{"formula": "InGaZnO4 in the amorphous phase", "case": "O atom (bonded to 1 In, 1 Ga and 1 Zn; 3.80 Å from the defect) at an O vacancy holding one H (charge +1; as H on metal; the missing O was bonded to 2 In and 2 Zn; nearest metals Zn at 1.9 Å, In at 2.0 Å, In at 2.4 Å, Zn at 2.5 Å and Zn at 3.8 Å)", "xc": "HSE06 on r2SCAN geometries", "remark": "such values missed their lab check; a learned potential made the glass", "C_Q (e²qQ/h) of ¹⁷O [MHz]": 5.17}
{"formula": "amorphous oxide of In and Ga in the atomic ratio 3:1", "case": "O atom (bonded to 4 In; to 3 In without the defect; 2.47 Å from the defect) at interstitial H (charge -1; as H on metal; nearest metals In at 1.8 Å, In at 2.0 Å, Ga at 2.4 Å, In at 2.9 Å and In at 3.5 Å)", "xc": "HSE06 on r2SCAN geometries", "remark": "such values missed their lab check; a learned potential made the glass; usually not the lowest form at this charge; includes a lasting rearrangement of the glass", "C_Q (e²qQ/h) of ¹⁷O [MHz]": 3.61}
{"formula": "amorphous oxide with a metal composition of In:Ga:Zn = 1:3:2", "case": "O atom (bonded to 3 Ga; 3.01 Å from the defect) at an O vacancy (charge +2; the missing O was bonded to 1 In and 2 Ga; nearest metals Ga at 2.3 Å, In at 2.3 Å, Ga at 2.8 Å, Ga at 3.2 Å and Ga at 3.2 Å)", "xc": "DFT (r2SCAN)", "remark": "such values missed their lab check; a learned potential made the glass", "C_Q (e²qQ/h) of ¹⁷O [MHz]": 5.60, "EFG asymmetry parameter η": 0.30}
{"formula": "amorphous oxide with a metal composition of In:Ga:Zn = 3:1:2", "case": "O atom (bonded to 2 In and 1 Zn; to 3 In and 1 Zn without the defect; 2.83 Å from the defect) at interstitial H (charge +1; as a hydroxyl; nearest metals Zn at 2.4 Å, In at 2.7 Å, In at 2.7 Å, In at 2.7 Å and Ga at 3.4 Å)", "xc": "LAK on r2SCAN geometries", "remark": "such values missed their lab check; a learned potential made the glass", "C_Q (e²qQ/h) of ¹⁷O [MHz]": 4.25}
{"formula": "amorphous oxide with a metal composition of In:Ga:Zn = 1:2:1", "case": "O atom (bonded to 3 Ga at 1.84 to 1.93 Å) (the higher in coupling of 2 such), defect-free, quenched sample 3", "xc": "LAK on r2SCAN geometries", "remark": "such values missed their lab check; a learned potential made the glass", "C_Q (e²qQ/h) of ¹⁷O [MHz]": 5.51}
{"formula": "amorphous oxide of Ga and Zn in the atomic ratio 1:2", "case": "O atom (bonded to 1 Ga and 2 Zn at 1.82 to 1.96 Å), defect-free, quenched sample 1", "xc": "HSE06 on r2SCAN geometries", "remark": "such values missed their lab check; a learned potential made the glass", "C_Q (e²qQ/h) of ¹⁷O [MHz]": 4.72}
{"formula": "amorphous oxide of In and Ga in the atomic ratio 1:1", "case": "O atom (bonded to 1 In and 2 Ga at 1.82 to 2.11 Å), defect-free, quenched sample 1", "xc": "r2SCAN with semicore states", "remark": "such values missed their lab check; a learned potential made the glass", "C_Q (e²qQ/h) of ¹⁷O [MHz]": 6.31}
{"formula": "Ga2O3 in the amorphous phase", "case": "O atom (bonded to 4 Ga; 2.87 Å from the defect) at an O vacancy (charge 0; the missing O was bonded to 2 Ga; nearest metals Ga at 1.3 Å, Ga at 1.6 Å, Ga at 3.0 Å, Ga at 3.5 Å and Ga at 3.7 Å)", "xc": "HSE06 on r2SCAN geometries", "remark": "such values missed their lab check; a learned potential made the glass; includes a lasting rearrangement of the glass; the sign means little, as η is near 1", "C_Q (e²qQ/h) of ¹⁷O [MHz]": 1.89}
{"formula": "amorphous oxide with a metal composition of In:Ga:Zn = 4:2:3", "case": "O atom (bonded to 1 Ga and 2 Zn; 2.79 Å from the defect) at interstitial H (charge +1; as a hydroxyl; nearest metals Zn at 2.4 Å, In at 2.5 Å, Zn at 2.6 Å, In at 2.7 Å and Ga at 3.0 Å)", "xc": "DFT (r2SCAN)", "remark": "such values missed their lab check; a learned potential made the glass", "C_Q (e²qQ/h) of ¹⁷O [MHz]": 4.66, "EFG asymmetry parameter η": 0.28}
{"formula": "amorphous oxide with a metal composition of In:Ga:Zn = 1:1:4", "case": "O atom (bonded to 1 In, 1 Ga and 1 Zn; 3.60 Å from the defect) at an O vacancy (charge 0; the missing O was bonded to 1 Ga and 2 Zn; nearest metals Zn at 1.5 Å, Ga at 1.6 Å, Zn at 1.8 Å, Zn at 3.4 Å and In at 3.6 Å)", "xc": "LAK on r2SCAN geometries", "remark": "such values missed their lab check; a learned potential made the glass", "C_Q (e²qQ/h) of ¹⁷O [MHz]": 4.73}
{"formula": "amorphous oxide with a metal composition of In:Ga:Zn = 1:1:2", "case": "O atom (bonded to 2 In and 2 Zn; 3.16 Å from the defect) at an O vacancy (charge +2; the missing O was bonded to 1 In and 3 Zn; nearest metals Zn at 2.0 Å, Zn at 2.0 Å, Zn at 2.3 Å, In at 2.4 Å and In at 3.3 Å)", "xc": "DFT (r2SCAN)", "remark": "such values missed their lab check; a learned potential made the glass; includes a lasting rearrangement of the glass", "C_Q (e²qQ/h) of ¹⁷O [MHz]": 2.20, "EFG asymmetry parameter η": 0.61}
{"formula": "amorphous In-Ga oxide (In:Ga = 2:1)", "case": "O atom (bonded to 3 In and 1 Ga; 3.27 Å from the defect) at interstitial H (charge -1; as H on metal; nearest metals In at 1.8 Å, In at 2.2 Å, Ga at 2.3 Å, In at 2.6 Å and Ga at 3.5 Å)", "xc": "LAK on r2SCAN geometries", "remark": "such values missed their lab check; a learned potential made the glass; usually not the lowest form at this charge", "C_Q (e²qQ/h) of ¹⁷O [MHz]": 2.10}
{"formula": "amorphous oxide of In and Zn in the atomic ratio 1:2", "case": "O atom (bonded to 1 In and 3 Zn; 2.75 Å from the defect) at an O vacancy holding two H (charge 0; as two H on metals; the missing O was bonded to 2 In and 2 Zn; nearest metals Zn at 1.9 Å, In at 2.1 Å, In at 2.2 Å, Zn at 3.0 Å and Zn at 3.3 Å)", "xc": "DFT (r2SCAN)", "remark": "such values missed their lab check; a learned potential made the glass", "C_Q (e²qQ/h) of ¹⁷O [MHz]": -2.40, "EFG asymmetry parameter η": 0.73}
{"formula": "amorphous In-Ga-Zn oxide (In:Ga:Zn = 2:1:1)", "case": "O atom (bonded to 1 In, 1 Ga and 2 Zn; 3.73 Å from the defect) at interstitial H (charge -1; as a hydroxyl; nearest metals Ga at 2.4 Å, In at 2.7 Å, In at 2.9 Å, Zn at 2.9 Å and In at 3.1 Å)", "xc": "DFT (r2SCAN)", "remark": "such values missed their lab check; a learned potential made the glass; the structure isn't a minimum in HSE06; it may ionize in a larger cell; metals trap two of the electrons, and in HSE06 such forms are almost never as stable as charge +1; includes a lasting rearrangement of the glass", "C_Q (e²qQ/h) of ¹⁷O [MHz]": 2.82, "EFG asymmetry parameter η": 0.74}
{"formula": "amorphous oxide of In and Zn in the atomic ratio 1:3", "case": "O atom (bonded to 3 In and 2 Zn; to 2 In and 2 Zn without the defect; 2.93 Å from the defect) at an O vacancy (charge 0; the missing O was bonded to 1 In and 3 Zn; nearest metals Zn at 1.4 Å, Zn at 1.8 Å, In at 2.0 Å, Zn at 2.5 Å and Zn at 3.1 Å)", "xc": "HSE06 on r2SCAN geometries", "remark": "such values missed their lab check; a learned potential made the glass; the structure isn't a minimum in HSE06", "C_Q (e²qQ/h) of ¹⁷O [MHz]": 2.04}
{"formula": "amorphous oxide with a metal composition of In:Ga:Zn = 2:1:2", "case": "O atom (bonded to 1 In and 3 Zn at 1.95 to 2.10 Å), defect-free, quenched sample 4", "xc": "LAK on r2SCAN geometries", "remark": "such values missed their lab check; a learned potential made the glass", "C_Q (e²qQ/h) of ¹⁷O [MHz]": -1.93}
{"formula": "amorphous oxide of In and Zn in the atomic ratio 1:1", "case": "O atom (bonded to 3 In and 1 Zn; 3.77 Å from the defect) at interstitial H (charge -1; as a hydroxyl; nearest metals In at 2.6 Å, Zn at 2.6 Å, In at 2.6 Å, Zn at 2.7 Å and In at 2.9 Å)", "xc": "HSE06 on r2SCAN geometries", "remark": "such values missed their lab check; a learned potential made the glass; it may ionize in a larger cell; metals trap two of the electrons, and in HSE06 such forms are almost never as stable as charge +1", "C_Q (e²qQ/h) of ¹⁷O [MHz]": -2.11}
{"formula": "amorphous In-Ga-Zn oxide (In:Ga:Zn = 3:1:1)", "case": "O atom (bonded to 1 In and 2 Ga at 1.81 to 2.11 Å), defect-free, quenched sample 3", "xc": "DFT (r2SCAN)", "remark": "such values missed their lab check; a learned potential made the glass", "C_Q (e²qQ/h) of ¹⁷O [MHz]": 4.90, "EFG asymmetry parameter η": 0.60}
{"formula": "amorphous oxide of In and Ga in the atomic ratio 1:2", "case": "O atom (bonded to 2 In and 1 Ga at 1.87 to 2.15 Å), defect-free, quenched sample 2", "xc": "HSE06 on r2SCAN geometries", "remark": "such values missed their lab check; a learned potential made the glass", "C_Q (e²qQ/h) of ¹⁷O [MHz]": 4.41}
{"formula": "amorphous oxide with a metal composition of In:Ga:Zn = 1:4:1", "case": "O atom (bonded to 3 Ga; 3.58 Å from the defect) at an O vacancy holding two H (charge 0; as two H on metals; the missing O was bonded to 3 Ga; nearest metals Ga at 1.8 Å, Ga at 2.0 Å, Ga at 2.4 Å, Ga at 2.8 Å and Zn at 3.2 Å)", "xc": "HSE06 on r2SCAN geometries", "remark": "such values missed their lab check; a learned potential made the glass", "C_Q (e²qQ/h) of ¹⁷O [MHz]": 5.66}
{"formula": "amorphous oxide of Ga and Zn in the atomic ratio 5:1", "case": "O atom (bonded to 3 Ga at 1.84 to 1.94 Å) (the 3rd highest in coupling of 3 such), defect-free, quenched sample 1", "xc": "r2SCAN with semicore states", "remark": "such values missed their lab check; a learned potential made the glass", "C_Q (e²qQ/h) of ¹⁷O [MHz]": 5.80}
{"formula": "amorphous oxide with a metal composition of In:Ga:Zn = 3:2:1", "case": "O atom (bonded to 3 In and 1 Zn at 2.02 to 2.34 Å), defect-free, quenched sample 1", "xc": "r2SCAN with semicore states", "remark": "such values missed their lab check; a learned potential made the glass", "C_Q (e²qQ/h) of ¹⁷O [MHz]": 3.32}
{"formula": "amorphous oxide with a metal composition of In:Ga:Zn = 5:1:6", "case": "O atom (bonded to 2 In and 2 Zn; to 1 In and 2 Zn without the defect; 2.80 Å from the defect) at interstitial H (charge -1; as H on metal; nearest metals In at 1.8 Å, Zn at 2.2 Å, Zn at 2.5 Å, Zn at 3.2 Å and In at 3.3 Å)", "xc": "LAK on r2SCAN geometries", "remark": "such values missed their lab check; a learned potential made the glass; usually not the lowest form at this charge", "C_Q (e²qQ/h) of ¹⁷O [MHz]": 2.71}
{"formula": "amorphous oxide of In and Zn in the atomic ratio 2:1", "case": "O atom (bonded to 3 In and 1 Zn; 3.58 Å from the defect) at an O vacancy holding one H (charge +1; as H on metal; the missing O was bonded to 3 In; nearest metals In at 1.8 Å, In at 2.1 Å, In at 3.5 Å, In at 3.6 Å and In at 3.6 Å)", "xc": "DFT (r2SCAN)", "remark": "such values missed their lab check; a learned potential made the glass; includes a lasting rearrangement of the glass", "C_Q (e²qQ/h) of ¹⁷O [MHz]": 4.88, "EFG asymmetry parameter η": 0.54}